crystal, system, method, remark, desorption energy of the etch product [eV]
CuCl2(001) slab, "reaction Cu(hfac)* + Cl* → Cu vacancy + CuCl(hfac)(g) at a top Cu atom (originally bonded to 4 Cl), A = 1.67 nm² per surface cell", RPBE//r²SCAN+rVV10, not checked against measurements; a lower magnetic state may exist; its electronic state is in doubt, -0.26
amorphous AlF3, "reaction Al(hfac)* + 2 F* → Al vacancy + AlF2(hfac)(g) at a top Al atom (originally bonded to 5 F), 1.39 nm² cell", HSE06-D3(BJ)//r²SCAN+rVV10, not checked against measurements; one site of one small amorphous model, 3.31
HfF4(100) slab, "reaction Hf(tfac)* + 3 F* → Hf vacancy + HfF3(tfac)(g) (tfac = trifluoroacetylacetonate) at a top Hf atom (originally bonded to 6 F), A = 1.52 nm² per surface cell", HSE06-D3(BJ)//r²SCAN+rVV10, not checked against measurements, 3.96
LaF3(0001), "reaction La(OiPr)* + 2 F* → La vacancy + LaF2(OiPr)(g) at a top La atom (originally bonded to 9 F), 1.33 nm² cell", HSE06-D3(BJ)//r²SCAN+rVV10, not checked against measurements, 6.19